In3Ga12Sn (space group P4/mmm) | r²SCAN | absorption of a small sphere in water (400 to 700 nm) 3.2 μm²/μm³ | absorption of a small sphere in water (700 to 1350 nm) 0.95 μm²/μm³
Tl3Re2NBr10 (space group I4/mmm) | HSE06 | sizes of the largest moments within atomic spheres (Re) 0.82 μB | sizes of the largest moments within atomic spheres (N) 0.34 μB
Eu5Cd2Sb5F (space group Cmcm), antimony-121 Mössbauer spectra | r2SCAN+rVV10 | mean isomer shift against InSb 0.83 mm/s
K3Ag2Cl6 (space group I4/mmm) | r2SCAN+rVV10 | reflectance (450 nm) 3 % | reflectance (550 nm) 7 % | reflectance (633 nm) 5 % | reflectance (650 nm) 4 %